First-principles data

Q: What does r2SCAN ΔSCF on r2SCAN+rVV10 geometries give for a C atom (in C5H5Mg; bonded to H, 2 C and Mg; one of 5 alike) of the adsorbed product of the step O-H* + MgCp2 → O-Mg(C5H5)* + CpH on hydroxylated (010) surface of β-Ga2O3 with OH densities of 5.8 nm⁻² (terminal) and 5.8 nm⁻² (bridging) (adsorption density 0.73 nm⁻²) (remark: not checked against measurements; the product may have lower forms)?
A: The core-level C 1s binding-energy shift (relative to C bonded to H, 2 C and Mg in gaseous MgCp2) is -1.14 eV, the initial-state part of the C 1s shift (relative to C bonded to H, 2 C and Mg in gaseous MgCp2) is -0.25 eV and the final-state (screening) part of the C 1s shift (relative to C bonded to H, 2 C and Mg in gaseous MgCp2) is -0.89 eV.

Q: What does HSE06 give for nitrogen at the oxygen position paired with sulfur at the oxygen position in α-quartz silica (charge 0, spin 1/2, about C1 symmetry, nucleus: O with 2 Si at 1.61 to 1.62 Å, 3.12 Å from the atom with the most spin)?
A: The principal ¹⁷O hyperfine value (smallest in size) is -1.71 MHz, the principal ¹⁷O hyperfine value (middle in size) is -1.79 MHz, the principal ¹⁷O hyperfine value (largest in size) is -5.15 MHz and the core-polarization part of the isotropic ¹⁷O hyperfine coupling is 0.68 MHz.

Task: estimate the RPBE//r2SCAN+rVV10 result for the reaction O-H* + Ga(NMe2)3 → O-Ga(NMe2)2* + HNMe2 (first ligand exchange) on hydroxylated bixbyite In2O3(111) with 3.4 bridging OH/nm² (1.78 nm² simulation cell) (remark: not checked against measurements; includes a rearrangement after desorption; the path is probably at a poor site).
Answer: desorption energy of the gaseous product -0.25 eV

Task: estimate the r2SCAN ΔSCF result for the O atom (of those within 4 Å) whose 1s level changes most at an O vacancy (charge 0) in amorphous gallium-zinc oxide (1:1 Ga:Zn) (remark: not checked against measurements; a learned potential made the glass; some sites include a lasting rearrangement of the glass).
Answer: core-level O 1s binding-energy shift (relative to its element's mean in the defect-free film, mean over 32 sites) -0.10 eV, core-level O 1s binding-energy shift (relative to its element's mean in the defect-free film, lowest of 32 sites) -1.11 eV, core-level O 1s binding-energy shift (relative to its element's mean in the defect-free film, highest of 32 sites) 0.71 eV, scatter (1σ) of the core-level O 1s binding-energy shift (over 32 sites) 0.44 eV, core-level O 1s binding-energy shift (relative to its element's mean in the defect-free film, mean over the 10 sites where it's bonded to 2 Ga and 1 Zn) -0.01 eV and core-level O 1s binding-energy shift (relative to its element's mean in the defect-free film, mean over the 6 sites where it's bonded to 2 Ga and 2 Zn) 0.22 eV

Q: What does rev-vdW-DF2 on r2SCAN+rVV10 geometries give for the reaction Si-Si + NH3 → Si-NH2 + H-Si of one molecule with one Si-Si bond in Si-rich a-SiN:H with 13 at.% H (Si52N56H16 model) (one selected 2.43 Å bond with a low TS, the attacked Si bonded to 3 N and 1 Si, the leaving Si bonded to 1 H, 2 N and 1 Si at 106°, 110° and 117° to the bond) (remark: the same calculation in r2SCAN+rVV10 missed its lab check on reaction energies; the glass is a bond-switching model; other bonds change too)?
A: The reaction energy (from the free gas and the empty glass, negative if favourable) is -0.15 eV.

Q: What does r2SCAN+rVV10 with HSE06 band edges give for antimony at the lead position in galena (lead sulfide) (using elemental reference phases for the atomic chemical potentials) (remark: not checked against measurements)?
A: The formation energy with Fermi level in mid gap is 1.10 eV and the most stable charge with Fermi level in mid gap is 1 e.

Q: What does r2SCAN give for an O atom (bonded to 3 In and 1 Zn; 3.01 Å from the defect) at interstitial H (charge -1; as a hydroxyl; nearest metals In at 2.6 Å, In at 3.0 Å, In at 3.0 Å, In at 3.3 Å and In at 3.3 Å) in amorphous In-Zn oxide (In:Zn = 5:1) (remark: such values missed their lab check; a learned potential made the glass; the structure isn't a minimum in HSE06; it may ionize in a larger cell; metals trap two of the electrons, and in HSE06 such forms are almost never as stable as charge +1; includes a lasting rearrangement of the glass)?
A: The quadrupole coupling C_Q of ¹⁷O is 1.37 MHz and the field-gradient asymmetry η is 0.79.

Q: What does HSE06 ΔSCF on r2SCAN+rVV10 geometries give for a surface O atom (bonded to H and 2 La, and to Zn of the adsorbate; level with the adsorbate-free surface's top heavy atom; one of 3 alike) beside the adsorbed product of the step O-H* + ZnEt2 → O-ZnEt* + C2H6 on hydroxylated hexagonal La2O3(0001), with 10.0 OH per nm² (coverage 0.83 per nm²) (remark: its lab check passed, but had no case like this; one of several forms of this termination; the surface is metastable, as it has a lower form; the product may have lower forms; a little less sure, as it converged slowly)?
A: The core-level O 1s binding energy (from the vacuum level of the adsorbate-free surface, calibrated to one measured line) is 534.91 eV.

Q: What does HSE06 give for La/V co-substituted ZrO2 (monoclinic, P21/c) with cation fractions of 9.38% and 9.38%, respectively (0 GPa, Zr26La3V3O64 quasirandom supercell, single configuration)?
A: The mean static permittivity (at fixed strain) is 23.9, the lowest principal static permittivity (at fixed strain) is 19.0, the middle principal static permittivity (at fixed strain) is 25.0 and the highest principal static permittivity (at fixed strain) is 27.8.

Q: What does r2SCAN on HSE06 geometries give for aluminum at the silicon position paired with boron at the silicon position in disilicon dinitride oxide (space group Cmc21, No. 36) (q = +1, S = 3/2, approximately C1 symmetry)?
A: The net spin on all the Al atoms is -0.01 electrons, the net spin on all the B atoms is -0.03 electrons, the net spin on all the N atoms is 2.76 electrons, the net spin on all the O atoms is 0.30 electrons and the net spin on all the Si atoms is -0.03 electrons.

Q: What does DD-PBE0 on HSE06 geometries give for beryllium at the silicon position paired with gallium at the silicon position in 4H-silicon carbide (4H polytype, charge 0, spin 1/2, on the hexagonal site of Si and the hexagonal site of Si, about C1 symmetry, nucleus: Si with 4 C at 1.85 to 1.91 Å, 1.85 Å from the atom with the most spin) (remark: not fully relaxed; probably depends on the cell's size)?
A: The net spin on the atom (in its Voronoi cell) is 0.002 electrons.

Q: What does rev-vdW-DF2//r2SCAN+rVV10 give for the etch step *Al + *OH + HF(g) + NH3(g) → *Al-F + H2O(g) + NH3(g) (HF turning OH into H2O, with NH3 as the proton's relay) on Al2O3(1-102) (α phase) with a hydroxylated surface of 4.1 terminal and 4.1 bridging OH per square nanometre (lateral cell size: 1.22 nm²) (remark: not checked against measurements; a barrierless path may exist; a higher saddle may lie on the way; the saddle covers only a later part of the step; the saddle covers only part of the step)?
A: The reverse barrier (from the adsorbed products) is 0.46 eV.

Task: estimate the PBEsol ΔSCF on r2SCAN+rVV10 geometries result for a Ta atom (in C10H31N5Ta; bonded to 5 N, and to O of the surface) of reacted Ta(NMe2)5 (turned into C10H31N5Ta (with H from the slab, on O)) on hydroxylated m-ZrO2(-111) at a bridging OH coverage of 4.5 nm⁻² (adsorption density 0.75 nm⁻²) (remark: its lab check passed, but had no case like this; its calibration, in a metal, may not carry over; other products may be lower; less sure for a transition metal in a compound).
Answer: core-level Ta 4f7/2 binding energy (from the vacuum level of the adsorbate-free surface, calibrated to one measured line) 28.95 eV

Q: What does rev-vdW-DF2 give for gaseous LiMg(hmds)3 (from the crystal with space group P-1, 2 formula units per primitive cell)?
A: The dipole moment is 5.65 D, the mean Mg-N bond length is 2.065 Å, the mean Li-N bond length is 2.006 Å and the mean bridged Li-Mg distance is 2.647 Å.

Q: What does PBEsol give for the band of the rock of CH2 bonded to C and S (mixed with the rock of CH3 bonded to C; one mode per cell) at the reacting site after the step EtSH → SEt* + H* (EtSH dissociates at a bond to H) on pristine Co(0001) (slab model with a cell area of 0.8 nm²) (remark: not checked against measurements; the product may have lower forms)?
A: The infrared intensity (per cell, field normal to the surface) is 0.0 km/mol.

Task: estimate the r2SCAN with semicore states result for a Zn atom (bonded to 4 O at 1.92 to 2.08 Å) in amorphous InGaZnO_x (In/Ga/Zn molar ratio 2/1/3) (defect-free quenched configuration #4) (remark: such values missed their lab check; a learned potential made the glass).
Answer: quadrupole coupling C_Q of ⁶⁷Zn 21.0 MHz

Task: estimate the r2SCAN result for an O atom (bonded to 1 In and 3 Zn; to 4 Zn without the defect; 3.24 Å from the defect) at interstitial H (charge -1; as a hydroxyl; nearest metals Zn at 2.2 Å, Zn at 2.4 Å, Zn at 2.5 Å, Zn at 2.5 Å and Zn at 2.6 Å) in amorphous indium-zinc oxide (1:3 In:Zn) (remark: not checked against measurements; a learned potential made the glass; it may ionize in a larger cell; metals trap two of the electrons, and in HSE06 such forms are almost never as stable as charge +1; without the cell's charged background, about 0.2 eV higher per unit of positive charge; with the core hole its sign may differ).
Answer: initial-state O 1s binding-energy shift (relative to its element's mean in the defect-free film) 0.03 eV and initial-state O 1s binding-energy shift (relative to the same atom without the defect) -0.29 eV

Task: estimate the LAK on r2SCAN geometries result for bulk AlAs (F-43m) in which Ge substitutes for 6.25% of the As (N_Ge = 1.4×10²¹ cm⁻³) (periodically doped with neutral impurities, r2SCAN cell parameters from before doping, excluding SOC) (remark: not checked against measurements).
Answer: Fermi level below the valence band edge 0.175 eV and Fermi level below the conduction band edge 2.121 eV

Q: What does DD-r2SCAN give for indium at the hafnium position paired with sulfur at the oxygen position in baddeleyite-type hafnium oxide (charge-state-specific ground-state geometry) (remark: its two charges lie on unlike sites or axes; not checked against measurements)?
A: The transition level above valence band (+3/+1) is 2.20 eV, the pressure coefficient of the transition level's height above the valence band (+3/+1) is -11 meV/GPa and the pressure coefficient of the transition level's depth below the conduction band (+3/+1) is 19 meV/GPa.

Task: estimate the HSE06 (partly with r2SCAN force constants) + T-matrix and Boltzmann transport result for tellurium on a lattice site in carbon (space group Fd-3m, No. 227) (charge state +1, 1 unpaired electron, free-carrier scattering neglected, defect concentration 1 × 10²⁰ cm⁻³, T = 300 K, RTA) (remark: the same calculation in r2SCAN missed its lab check on dopants that give free carriers; leaves out scattering by the defect's spin or reorientation; from a small supercell, whose images affect the defect strongly).
Answer: phonon frequency (below which 50% of the heat is carried) 14 THz and phonon mean free path (below which 50% of the heat is carried) 77 nm

Q: What does r2SCAN+rVV10 give for a surface Ta atom (bonded to 10 Ta, and to Cl of the adsorbate; 0.1 Å above the adsorbate-free surface's top heavy atom; one of 8 alike) beside reacted WCl5 (split into ClW (on Ta) and 4 × Cl (on Ta)) on bare Ta(110) (coverage 0.81 per nm²) (remark: other products may be lower)?
A: The shortest bond length Ta-Ta is 2.75 Å, the longest bond length Ta-Ta is 3.52 Å and the bond length Ta-Cl (to the adsorbate) is 2.52 Å.

Task: estimate the PBEsol on HSE06 geometries result for copper at the zinc position paired with an oxygen vacancy in wurtzite zinc oxide (space group P63mc, No. 186) (charge 0, spin 1/2, about Cs symmetry, nucleus: Cu with 3 O at 1.91 to 1.95 Å, part of the defect and with the most spin) (remark: transition-metal guests' couplings missed their lab check; this charge is never the stable one; not a gapped ground state in this method; the orbital term is left out, and may be large).
Answer: axial ⁶³Cu hyperfine coupling b (A∥ = a + 2b) -102 MHz

Q: What does PW6B95-D3(BJ)//ωB97X-D3(BJ) give for the gas-phase ligand-exchange reaction SiHCl(CH3)2 + BH3 → SiH2ClCH3 + BH2CH3 (remark: not checked against measurements)?
A: The activation enthalpy at 298 K (from separated reactants, singlet path) is 38.2 kJ/mol.

Task: estimate the ωB97X-D3(BJ) result for Ta(CH3)3(OH)Cl + H2O → Ta(CH3)3(OH)2 + HCl (gas-phase protonolysis).
Answer: reaction entropy at 298 K and 1 bar 6.8 J/(mol K) and zero-point contribution to the reaction enthalpy -8.8 kJ/mol